{"formula": "bare W(110)", "case": "tetrakis(dimethylamido)hafnium adsorbed on a full inhibitor layer of trimethoxy(phenyl)silane (bound by SiPh(OMe)3 → SiC9H13O3* + ½ H2; 1.3 per nm²), 1.48 nm² cell", "xc": "transition-state theory on r²SCAN+rVV10", "remark": "not checked against measurements; with estimated vibrations", "activation energy of non-dissociative desorption at 250 °C (Arrhenius) [eV]": 0.98, "log10 of the pre-exponential factor for molecular desorption in s⁻¹ at 250 °C": 19.1, "lg(k_des/s⁻¹), molecular desorption, T = 150 °C": 7.4, "lg(k_des/s⁻¹), molecular desorption, T = 250 °C": 9.7, "lg(k_des/s⁻¹), molecular desorption, T = 350 °C": 11.2}
{"formula": "methylated amorphous SiO2 with 2.8 Si-CH3/nm² and 1.4 OH/nm² (model of SiOCH)", "case": "HfCl4 adsorbed on a full inhibitor layer of acetic acid (bound by AcOH + OH* → C2H3O2* + H2O; 0.7 per nm²), supercell area of 1.45 nm²", "xc": "transition-state theory on ωB97M-V//r²SCAN+rVV10", "remark": "not checked against measurements; one patch of a glass that a learned potential made; the slab may have a lower form; with estimated vibrations", "activation energy of non-dissociative desorption at 250 °C (Arrhenius) [eV]": 1.05, "lg(k_des/s⁻¹), molecular desorption, T = 150 °C": 4.5, "lg(k_des/s⁻¹), molecular desorption, T = 250 °C": 6.9, "lg(k_des/s⁻¹), molecular desorption, T = 350 °C": 8.6}
{"formula": "bare Cu(111)", "case": "tetrakis(dimethylamido)hafnium adsorbed on a full inhibitor layer of (dimethylamino)dimethyl(octyl)silane (bound by SiMe2(nOct)(NMe2) → SiC12H28N* + ½ H2; 1.3 per nm²), 1.48 nm² cell", "xc": "transition-state theory on optB88-vdW//r²SCAN+rVV10", "remark": "not checked against measurements; with estimated vibrations", "activation energy of non-dissociative desorption at 250 °C (Arrhenius) [eV]": 0.88, "lg(k_des/s⁻¹), molecular desorption, T = 150 °C": 8.6, "lg(k_des/s⁻¹), molecular desorption, T = 250 °C": 10.6, "lg(k_des/s⁻¹), molecular desorption, T = 350 °C": 11.9}
{"formula": "a-Al2O3 with an OH site density of 7.2 sites/nm²", "case": "W(CO)6 adsorbed on a full inhibitor layer of aniline (bound by aniline + OH* → C6H6N* + H2O; 4.5 per nm²), less one molecule per cell,, supercell area of 1.11 nm²", "xc": "transition-state theory on r²SCAN+rVV10", "remark": "not checked against measurements; one patch of a glass that a learned potential made; the slab has a lower form; with estimated vibrations", "activation energy of non-dissociative desorption at 250 °C (Arrhenius) [eV]": 0.37, "log10 of the pre-exponential factor for molecular desorption in s⁻¹ at 250 °C": 16.5, "lg(k_des/s⁻¹), molecular desorption, T = 150 °C": 12.1, "lg(k_des/s⁻¹), molecular desorption, T = 250 °C": 13.0}
{"formula": "amorphous Si3N4 film surface with NH2 and NH site densities of 4.3 and 4.3 nm⁻², respectively", "case": "H2 adsorbed on a full inhibitor layer of HCOOH (bound by HCOOH + NH2* → CHO2* + NH3; 4.3 per nm²), supercell area of 1.16 nm²", "xc": "transition-state theory on r²SCAN+rVV10", "remark": "this method missed its lab check on layers' densities and losses; one patch of a glass that a learned potential made; the slab has a lower form", "activation energy of non-dissociative desorption at 250 °C (Arrhenius) [eV]": 0.01, "log10 of the pre-exponential factor for molecular desorption in s⁻¹ at 250 °C": 13.1, "lg(k_des/s⁻¹), molecular desorption, T = 250 °C": 13.0, "lg(k_des/s⁻¹), molecular desorption, T = 350 °C": 13.0, "lg(k_des/s⁻¹), molecular desorption, T = 450 °C": 13.0}
{"formula": "bare (0001) face of ruthenium", "case": "phenol adsorbed, supercell area of 1.01 nm²", "xc": "transition-state theory on r²SCAN+rVV10", "activation energy of non-dissociative desorption at 250 °C (Arrhenius) [eV]": 2.93, "log10 of the pre-exponential factor for molecular desorption in s⁻¹ at 250 °C": 18.4, "lg(k_des/s⁻¹), molecular desorption, T = 150 °C": -16.4, "lg(k_des/s⁻¹), molecular desorption, T = 250 °C": -9.8, "lg(k_des/s⁻¹), molecular desorption, T = 350 °C": -5.2, "lg(k_des/s⁻¹), molecular desorption, T = 450 °C": -2.0}
{"formula": "bare (110) face of molybdenum", "case": "MoCl5 adsorbed on a full inhibitor layer of imidazole (bound by imidazole → C3H3N2* + ½ H2; 5.9 per nm²), less one molecule per cell,, supercell area of 1.54 nm²", "xc": "transition-state theory on r²SCAN+rVV10", "remark": "not checked against measurements; each molecule is taken to wait as the bound ion; the adsorbed precursor is ionized, so this holds only at about one per cell; with estimated vibrations", "activation energy of non-dissociative desorption at 400 °C (Arrhenius) [eV]": 4.21, "log10 of the pre-exponential factor for molecular desorption in s⁻¹ at 400 °C": 16.8, "lg(k_des/s⁻¹), molecular desorption, T = 250 °C": -23.7, "lg(k_des/s⁻¹), molecular desorption, T = 400 °C": -14.7, "lg(k_des/s⁻¹), molecular desorption, T = 550 °C": -8.9}
{"formula": "clean, unfunctionalized surface of amorphous HfO2", "case": "(dimethylamino)trimethylsilane adsorbed, supercell area of 1.19 nm²", "xc": "transition-state theory on HSE06-D3(BJ)//r²SCAN+rVV10", "remark": "not checked against measurements; one patch of a glass that a learned potential made", "activation energy of non-dissociative desorption at 250 °C (Arrhenius) [eV]": 1.80, "lg(k_des/s⁻¹), molecular desorption, T = 150 °C": -2.4, "lg(k_des/s⁻¹), molecular desorption, T = 250 °C": 1.7, "lg(k_des/s⁻¹), molecular desorption, T = 350 °C": 4.5, "lg(k_des/s⁻¹), molecular desorption, T = 450 °C": 6.4}
{"formula": "clean TiN(100)", "case": "MoOCl4 adsorbed on a full inhibitor layer of bis(dimethylamino)dimethylsilane (bound by SiMe2(NMe2)2 → SiC4H12N* + C2H6N*; 1.1 per nm²), less one molecule per cell,, supercell area of 1.78 nm²", "xc": "transition-state theory on r²SCAN+rVV10", "remark": "not checked against measurements; its electronic state is in doubt; with estimated vibrations", "activation energy of non-dissociative desorption at 400 °C (Arrhenius) [eV]": 6.51, "log10 of the pre-exponential factor for molecular desorption in s⁻¹ at 400 °C": 18.9, "lg(k_des/s⁻¹), molecular desorption, T = 250 °C": -43.9, "lg(k_des/s⁻¹), molecular desorption, T = 400 °C": -29.9, "lg(k_des/s⁻¹), molecular desorption, T = 550 °C": -21.0}
{"formula": "a-Ta2O5 with an OH site density of 4.7 sites/nm²", "case": "tricarbonyl(trimethylenemethane)ruthenium adsorbed on a full inhibitor layer of trimethoxy(propyl)silane (bound by Si(nPr)(OMe)3 + H* → SiC5H13O2* + CH4O; 1.6 per nm²), supercell area of 1.27 nm²", "xc": "transition-state theory on ωB97M-V//r²SCAN+rVV10", "remark": "not checked against measurements; one patch of a glass that a learned potential made; the slab has a lower form; with estimated vibrations", "activation energy of non-dissociative desorption at 250 °C (Arrhenius) [eV]": 0.61, "lg(k_des/s⁻¹), molecular desorption, T = 150 °C": 10.3, "lg(k_des/s⁻¹), molecular desorption, T = 250 °C": 11.7, "lg(k_des/s⁻¹), molecular desorption, T = 350 °C": 12.6}
{"formula": "a-TiO2 with an OH site density of 4.1 sites/nm²", "case": "MoO2Cl2 adsorbed on a full inhibitor layer of acetylacetone (enol) (bound by Hacac + OH* → C5H7O2* + H2O; 2.0 per nm²), less one molecule per cell,, supercell area of 1.46 nm²", "xc": "transition-state theory on HSE06-D3(BJ)//r²SCAN+rVV10", "remark": "not checked against measurements; a better pose may have been missed; one patch of a glass that a learned potential made; with estimated vibrations", "activation energy of non-dissociative desorption at 400 °C (Arrhenius) [eV]": 1.20, "lg(k_des/s⁻¹), molecular desorption, T = 250 °C": 5.5, "lg(k_des/s⁻¹), molecular desorption, T = 400 °C": 8.2, "lg(k_des/s⁻¹), molecular desorption, T = 550 °C": 9.8}